PBEsol ΔSCF on r2SCAN+rVV10 geometries run on Ir(111), with a quarter layer of O in fcc hollows (2×2), surface Ir atom (bonded to 9 Ir; 1.3 Å below the surface's top heavy atom; one of 4 alike) finished: core-level Ir 4f7/2 binding energy (from the Fermi level, calibrated to one measured line) = 60.12 eV, core-level Ir 4f7/2 binding-energy shift (relative to the substrate's own line) = -0.69 eV